compound  space group  case  method  result  experiment
HfGe3O8  Immm  -  PBE  mass density 6.844 g/cm³; nearest-neighbor distance averaged over all atoms 1.929 angstrom; length of lattice vector a 6.018 angstrom; lattice parameter b 6.429 angstrom; cell length c 6.577 angstrom; ⟨dNN⟩ (Ge site, 6-fold coordination) 1.943 angstrom  -
titanium monocarbide (TiC)  P63/mmc, hexagonal  -  PBE  mass density 4.095 g/cm³; nearest-neighbor distance averaged over all atoms 2.087 angstrom; length of lattice vector a 3.614 angstrom; cell length c 4.292 angstrom; ⟨dNN⟩ (Ti site, 4-fold coordination) 2.102 angstrom  a = 3.06 Å (hexagonal martensite, deformation-induced martensite); TiC (Fm-3m): density 4.9 g/cm³ (whisker)
NiAs-type chromium antimonide  P63/mmc, hexagonal  spins alternating (10-10) planes  PBEsol  mass density 7.422 g/cm³; nearest-neighbor distance averaged over all atoms 2.689 angstrom  CrSb (P63/mmc): density 7.11 g/cm³
BiGaIn2O6  R3, rhombohedral  -  PBEsol  mass density 7.968 g/cm³; nearest-neighbor distance averaged over all atoms 2.076 angstrom; length of lattice vector a 5.515 angstrom; cell length c 14.35 angstrom; ⟨dNN⟩ (Bi site, 6-fold coordination) 2.369 angstrom  -
B2NP  P-4m2  -  LDA  mass density 3.269 g/cm³; nearest-neighbor distance averaged over all atoms 1.717 angstrom; length of lattice vector a 2.868 angstrom; cell length c 4.113 angstrom; ⟨dNN⟩ (B site, 4-fold coordination) 1.771 angstrom  -
Cl2Cs3I  P-6m2, hexagonal  -  PBE  mass density 3.365 g/cm³; nearest-neighbor distance averaged over all atoms 3.625 angstrom; length of lattice vector a 5.002 angstrom; cell length c 13.59 angstrom; first-shell ⟨d⟩ at the Cs site 3.732 angstrom  -
AlNbO8Si2  I-4m2, tetragonal  -  PBEsol  mass density 4.330 g/cm³; nearest-neighbor distance averaged over all atoms 1.685 angstrom; length of lattice vector a 6.249 angstrom; cell length c 5.973 angstrom; ⟨dNN⟩ (Al site, 8-fold coordination) 2.104 angstrom  -
GeRuSe4  Cmmm, orthorhombic  -  PBE  mass density 6.002 g/cm³; nearest-neighbor distance averaged over all atoms 2.504 angstrom; length of lattice vector a 8.279 angstrom; lattice parameter b 8.287 angstrom; cell length c 3.949 angstrom; ⟨dNN⟩ (Ge site, 6-fold coordination) 2.587 angstrom  -
AlRuW  I4mm, tetragonal  at 16 GPa  PBE  mass density 12.66 g/cm³; nearest-neighbor distance averaged over all atoms 2.566 angstrom; ⟨dNN⟩ (Ru site, 12-fold coordination) 2.690 angstrom  -
CdCs2O6SSe  R-3m, rhombohedral  R-3m order with 100% unlike pairs  r2SCAN  mass density 4.827 g/cm³; nearest-neighbor distance averaged over all atoms 1.966 angstrom; length of lattice vector a 5.762 angstrom; cell length c 42.01 angstrom  -
BaBiBrSe2  I4mm, tetragonal  -  PBEsol  mass density 5.614 g/cm³; nearest-neighbor distance averaged over all atoms 3.018 angstrom; length of lattice vector a 4.851 angstrom; cell length c 14.68 angstrom; ⟨dNN⟩ (Se site, 2-fold coordination) 2.756 angstrom  -
CdLiSn  P63/mmc, hexagonal  -  PBE  mass density 5.713 g/cm³; nearest-neighbor distance averaged over all atoms 2.983 angstrom; length of lattice vector a 4.906 angstrom; cell length c 6.639 angstrom; ⟨dNN⟩ (Cd site, 11-fold coordination) 3.167 angstrom  -
Ba2CaO9Ta3  P4/mmm, tetragonal  -  PBEsol  mass density 8.374 g/cm³; nearest-neighbor distance averaged over all atoms 2.178 angstrom; length of lattice vector a 4.041 angstrom; cell length c 12.16 angstrom; ⟨dNN⟩ (Ba site, 12-fold coordination) 2.884 angstrom  -
RuW7  P-4m2, tetragonal  -  PBEsol  mass density 18.39 g/cm³; nearest-neighbor distance averaged over all atoms 2.569 angstrom; length of lattice vector a 4.994 angstrom; cell length c 5.025 angstrom; ⟨dNN⟩ (Ru site, 14-fold coordination) 2.911 angstrom  -
C3Pt2Si3Sn2  R3m, rhombohedral  -  rev-vdW-DF2  mass density 8.285 g/cm³; nearest-neighbor distance averaged over all atoms 2.051 angstrom; length of lattice vector a 3.226 angstrom; cell length c 49.90 angstrom; first-shell ⟨d⟩ at the Pt site 2.338 angstrom  -
ordered In0.6Al0.4Sb  Imm2, orthorhombic  -  PBEsol  mass density 5.197 g/cm³; nearest-neighbor distance averaged over all atoms 2.710 angstrom; length of lattice vector a 4.504 angstrom; lattice parameter b 22.48 angstrom; cell length c 6.357 angstrom; ⟨dNN⟩ (Sb site, 4-fold coordination) 2.756 angstrom  -
low-temperature monoclinic barium bismuthate  P21/c, monoclinic  -  r2SCAN  mass density 7.880 g/cm³; nearest-neighbor distance averaged over all atoms 2.263 angstrom; length of lattice vector a 6.203 angstrom; lattice parameter b 6.162 angstrom; cell length c 10.65 angstrom; ∠(a, c) of the conventional cell 125.3 deg  BaBiO3 (orthorhombic): density 7.88 g/cm³
GaGe2Si  P1, triclinic  P1 order with 62% unlike pairs  LDA  mass density 5.890 g/cm³; nearest-neighbor distance averaged over all atoms 2.535 angstrom; length of lattice vector a 5.512 angstrom; lattice parameter b 7.048 angstrom; cell length c 7.056 angstrom  -
cubic LaAlO3  Pm-3m  +1.5% uniaxial strain along [110]  PBE  mass density 6.363 g/cm³; nearest-neighbor distance averaged over all atoms 2.064 angstrom; shortest La–X distance (X in the first shell) 2.691 angstrom; maximum first-shell La–neighbour separation r_max 2.735 angstrom; mean ε_trans -0.313 %  unstrained LaAlO3 (perovskite, R-3c): density 6.532 g/cm³ (from unit-cell volume)
GeSnCSe  R3m  at 2 GPa  r2SCAN  mass density 6.225 g/cm³; nearest-neighbor distance averaged over all atoms 2.143 angstrom; ⟨dNN⟩ (Ge site, 3-fold coordination) 1.942 angstrom  -
MoO6Re  P4212, tetragonal  -  PBEsol  mass density 5.830 g/cm³; nearest-neighbor distance averaged over all atoms 1.856 angstrom; length of lattice vector a 5.323 angstrom; cell length c 7.604 angstrom; ⟨dNN⟩ (Re site, 5-fold coordination) 1.870 angstrom  -
NbP  P-6m2  -  PBE  mass density 6.418 g/cm³; nearest-neighbor distance averaged over all atoms 2.546 angstrom; length of lattice vector a 3.330 angstrom; cell length c 3.339 angstrom; ⟨dNN⟩ (P site, 6-fold coordination) 2.546 angstrom  NbP (tetragonal, I41md): density 6.5 g/cm³ (298 K)
Ag3Na3Se4Tl2  Cm, monoclinic  -  PBE  mass density 5.523 g/cm³; nearest-neighbor distance averaged over all atoms 2.761 angstrom; length of lattice vector a 17.00 angstrom; lattice parameter b 4.676 angstrom; cell length c 9.443 angstrom; ∠(a, c) of the conventional cell 116.5 deg  -
SSeSn  R3m, rhombohedral  -  PBE+D3(BJ)  mass density 5.561 g/cm³; nearest-neighbor distance averaged over all atoms 2.699 angstrom; length of lattice vector a 3.701 angstrom; cell length c 17.35 angstrom; ⟨dNN⟩ (Sn site, 6-fold coordination) 2.711 angstrom  -